Calculated properties

[PBE] WGe2 [I4/mmm], (100) surface, 6.7 Å film: workfunction = 4.76 eV
[PBE] CoNiAs2 [Pnnm], (001) surface, 7.2 Å film: workfunction = 4.96 eV
[LDA] NbN (niobium(III) nitride), thin film exposing the (101̄0) face, film thickness ~10 Å: workfunction = 3.92 eV
[PBE] CoSi₂ (cobalt disilicide), thin film exposing the (111) face, thickness ~12 Å, Ti replacing the outermost Si atoms: workfunction = 3.01 eV
[r2SCAN] ZrTa2C3 [Immm], (001) surface, 9.6 Å film: workfunction = 4.33 eV
[BLYP] NiAs-type chromium monoselenide (101̄0), thickness t = 6.5 Å (remark: not the ground state): workfunction = 4.23 eV
[PBEsol] orthorhombic Sc₃RuC₄ (100) [#71], thickness t = 8.2 Å: workfunction = 3.62 eV
[PBE] α-titanium(II) oxide (010), thickness t = 8.3 Å: workfunction = 2.80 eV; vs experiment: TiO (phase not stated): work function 4.7 eV (photoemission spectroscopy)
[LDA] orthorhombic MgPb (100) [#51], thickness t = 8.0 Å: workfunction = 3.67 eV
[LDA] V2AlC MAX phase [P63/mmc], (10-10) surface, 12.6 Å film: workfunction = 4.02 eV
[vdW-DF-cx] GaSb (gallium(III) antimonide), thin film exposing the (100) face, film thickness ~11 Å: workfunction = 4.24 eV
[PBE] Mo4SSeTe6, neutral Te vacancy (site 3 of 6) in a sheet, 24-atom cell (remark: doubtful): workfunction = 4.73 eV
[PBEsol] orthorhombic PtPdSi₂ (010) [#26], thickness t = 6.1 Å: workfunction = 4.99 eV
[PBE+D3(BJ)] tetragonal CuSnO₂ [#99], two-dimensional crystal, thickness of 2 layers: workfunction = 5.12 eV
[r2SCAN] MoAlB MAB phase (001) [#63], thickness t = 7.7 Å (remark: doubtful: the k-mesh, or the interpolation on it, may be too coarse): workfunction = 4.40 eV
[LDA] orthorhombic FeNiB₂ (100) [#31], thickness t = 4.6 Å (remark: doubtful): workfunction = 5.23 eV
[PBEsol] alpha′-CoFe (110), thickness t = 7.9 Å: workfunction = 5.00 eV
[PBE] orthorhombic NbVP₂ (010) [#44], thickness t = 9.9 Å: workfunction = 4.66 eV
[PBE] ZrMo₂O₈ (zirconium(IV) molybdate), niobium dopant on a molybdenum site (Nb_Mo) in a sheet, 16.7% Nb doping (remark: doubtful: the cell's symmetry or starting geometry may have kept it from a lower structure): workfunction = 8.57 eV
[PBEsol] AlCu, (11-20) film, about 8 Å thick, with Sn for the outermost Al: workfunction = 4.50 eV
[BLYP] HfTi2 [C2/m], (100) surface, 9.7 Å film: workfunction = 3.26 eV
[PBE] orthorhombic Ta₂AsP (010) [#44], thickness t = 5.1 Å: workfunction = 4.51 eV
[PBE] tetragonal Zr₂PdZn (110) [#123], thickness t = 9.5 Å: workfunction = 4.23 eV
[WC] tetragonal PtCuAl₄ (100) [#97], thickness t = 12.2 Å: workfunction = 4.17 eV